Within DD-PBE0 on HSE06 geometries, F on O's site next to Zn on In's site in bixbyite In2O3 [Ia-3] (charge +1, spin 1/2, on the In site with 6 O at a mean 2.19 Å, about C1 symmetry, nucleus: In with 6 O at 2.12 to 2.26 Å, 3.86 Å from the atom with the most spin) (remark: the isotropic part lacks core polarization) is found to have an A_iso(¹¹⁵In) of -62.1 MHz and an anisotropic ¹¹⁵In hyperfine interaction constant b (A∥ = a + 2b) of -0.78 MHz.
Within r2SCAN on HSE06 geometries, a complex of substitutional In on the Hf site and a Li interstitial in monoclinic HfO2 [No. 14] (charge +1, spin 1/2, about C1 symmetry, nucleus: In with 7 O at 2.11 to 2.46 Å and 1 Li at 2.36 Å, part of the defect, 4.44 Å from the atom with the most spin) (remark: the isotropic part lacks core polarization) is found to have an A_iso(¹¹⁵In) of -130 MHz and an anisotropic ¹¹⁵In hyperfine interaction constant b (A∥ = a + 2b) of 5.74 MHz.
A complex of substitutional N on the O site and substitutional N on the O site in InGaZnO4 [No. 10] (Ga and Zn ordered in rows, charge +1, spin 1/2, on the O site with 2 Ga and 2 Zn at a mean 1.99 Å and the O site with 2 Ga and 2 Zn at a mean 1.99 Å, about C2h symmetry, nucleus: In with 6 O at 2.17 to 2.22 Å, 5.34 Å from the atom with the most spin, mean of 4 alike) was studied in DD-PBE0 on HSE06 geometries (remark: the isotropic part lacks core polarization), where its A_iso(¹¹⁵In) equals 1.31 MHz and its anisotropic ¹¹⁵In hyperfine interaction constant b (A∥ = a + 2b) equals 0.19 MHz.
In on the P site in cubic InP [No. 216] (charge +1, spin 3/2, about Td symmetry, nucleus: In with 3 P at 2.54 Å and 1 In at 2.84 Å, 2.84 Å from the atom with the most spin, mean of 4 alike) was studied in PBEsol on HSE06 geometries (remark: the isotropic part lacks core polarization), where its A_iso(¹¹⁵In) equals 120 MHz and its anisotropic ¹¹⁵In hyperfine interaction constant b (A∥ = a + 2b) equals 29.8 MHz.